Computed values

We ran r2SCAN meta-GGA on tetragonal Ni3La2As4 (space group P-4m2) and found that its density is 7.45 g/cm³.

When monoclinic SnMnLaBaO6 (space group Cm) is calculated with r2SCAN+U, the density is 6.81 g/cm³.

We ran r2SCAN meta-GGA on monoclinic IrSm3O7 (space group Pm) and found that its density is 8.39 g/cm³.

When Ti5NiRh4 (space group P4/mmm) is calculated with r2SCAN meta-GGA (remark: elastically unstable), the density is 8.13 g/cm³.

When monoclinic Nb13LiO33 (space group C2/m) is calculated with r2SCAN meta-GGA, the density is 4.37 g/cm³.

We ran r2SCAN meta-GGA on tetragonal Y3Ge6N11 (space group P4bm) and found that its density is 5.29 g/cm³.

We ran r2SCAN meta-GGA on WO3 (space group Pm) and found that its density is 6.09 g/cm³. Measurements on WO3 (P21/c) find a density of 7.29 g/cm³ (298 K).

We ran r2SCAN+U on cubic WMnSrBaO6 (space group F-43m) and found that its density is 6.89 g/cm³.

We ran r2SCAN meta-GGA on Ba4BiSbO8 (space group Cmmm) and found that its density is 6.76 g/cm³.

We ran r2SCAN meta-GGA on CsTm2Cu3Se5 (space group Cmcm) and found that its density is 6.87 g/cm³.

When orthorhombic Cs2SiAs2 (space group Ibam) is calculated with r2SCAN+rVV10, the density is 4.22 g/cm³.

We ran r2SCAN meta-GGA on tetragonal Al2Rh2FeMnTi2 (space group P-4m2) and found that its density is 7.27 g/cm³.

When cubic Pd3Yb (space group Pm-3m) is calculated with r2SCAN meta-GGA, the density is 12.1 g/cm³.

When tetragonal Ga5Rh4Co (space group P4/mmm) is calculated with r2SCAN meta-GGA, the density is 10.3 g/cm³.

When tetragonal Sn4Cu3PtSr2 (space group P-4m2) is calculated with r2SCAN meta-GGA, the density is 7.67 g/cm³.

We ran r2SCAN meta-GGA on cubic Ga2Ca6N (space group Fm-3m) and found that its density is 2.75 g/cm³.